zinc blende boron nitride, Bᵢ, charge +2, spin 1/2, about C3v symmetry, nucleus: B with 3 N at 1.48 Å and 3 B at 1.72 Å, part of the defect and with the most spin | DFT-HSE06 (remark: this charge is never the stable one; in a test radical the isotropic part was over 25% off the all-electron value) | isotropic hyperfine parameter a for ¹¹B: 60.3 MHz | dipolar hyperfine coupling T of ¹¹B (A∥ = a_iso + 2T): 52.5 MHz
SiO₂(0001) (α-quartz, 9.7 geminal silanols/nm²), N atom (in C8H26N4Sn; bonded to H, 2 C and Sn) of reacted Sn(NMe2)4 (turned into C8H26N4Sn (with H2 from the slab, on O)), adsorbate coverage of 0.70 per nm² | HSE06 ΔSCF on r2SCAN+rVV10 geometries (remark: not checked against measurements; other products may be lower) | shift in N 1s binding energy from that of N bonded to 2 C and Sn in tetrakis(dimethylamido)tin(IV) vapour: 2.91 eV